DFT results

compound; symmetry; functional; result
W2TeSe2S; #156; r²SCAN+rVV10; DOS at the Fermi level (SOC included) 0.03 per eV per atom
VS4I; #2; r²SCAN+rVV10; DOS at the Fermi level (SOC included) 0.32 per eV per atom
LaPdPt2Ga2; #65; r²SCAN; DOS at the Fermi level (SOC included) 0.39 per eV per atom
MoPt2-type WPt2; -; r²SCAN; "DOS at the Fermi level (SOC included) 0.55 per eV per atom; cohesive energy with SOC 6.29 eV atom⁻¹"
Ho2Pd2Pb; #127; r²SCAN; DOS at the Fermi level (SOC included) 0.53 per eV per atom
ZrBi3; #63; r²SCAN+rVV10; DOS at the Fermi level (SOC included) 0.58 per eV per atom
HfNi2Sn2; #129; r²SCAN; DOS at the Fermi level (SOC included) 0.35 per eV per atom
La4PdPtI2; #10; r²SCAN+rVV10; DOS at the Fermi level (SOC included) 0.92 per eV per atom
Sn5Po6; #12; r²SCAN+rVV10; DOS at the Fermi level (SOC included) 0.43 per eV per atom
Y2FeRh2Ir2B4; Fmmm; r²SCAN; "DOS at the Fermi level (SOC included) 0.18 per eV per atom; cohesive energy with SOC 6.23 eV atom⁻¹"
NbIr5; Cmmm; r²SCAN; "DOS at the Fermi level (SOC included) 0.55 per eV per atom; cohesive energy with SOC 6.80 eV atom⁻¹"
Hf3Co2IrGa3; #189; r²SCAN; DOS at the Fermi level (SOC included) 0.63 per eV per atom
Y2Ni2Pt5Al; #127; r²SCAN; "DOS at the Fermi level (SOC included) 0.62 per eV per atom; cohesive energy with SOC 5.56 eV atom⁻¹"
TaW; #2; r²SCAN; "DOS at the Fermi level (SOC included) 0.76 per eV per atom; cohesive energy with SOC 7.62 eV atom⁻¹"
Ba2BiHfO6; #87; r²SCAN; DOS at the Fermi level (SOC included) 0.25 per eV per atom
W2Ru5AlB2; #127; r²SCAN; "DOS at the Fermi level (SOC included) 0.21 per eV per atom; cohesive energy with SOC 6.56 eV atom⁻¹"
CaIn2Sn6; C2/m; r²SCAN; DOS at the Fermi level (SOC included) 0.44 per eV per atom
La2ScPt4Ge3; #115; r²SCAN; DOS at the Fermi level (SOC included) 0.71 per eV per atom
Cs2AgU3Se8; #8; r²SCAN+rVV10; DOS at the Fermi level (SOC included) 0.06 per eV per atom
Y4GeAsTe2; #10; r²SCAN+rVV10; DOS at the Fermi level (SOC included) 0.26 per eV per atom
Ca2GaSn2; #127; r²SCAN; DOS at the Fermi level (SOC included) 0.44 per eV per atom
La4RhPtTe2; #10; r²SCAN+rVV10; DOS at the Fermi level (SOC included) 0.59 per eV per atom
CaSnBi2; #123; r²SCAN+rVV10; DOS at the Fermi level (SOC included) 0.39 per eV per atom
Ba3GaAlSn2; #44; r²SCAN; DOS at the Fermi level (SOC included) 0.33 per eV per atom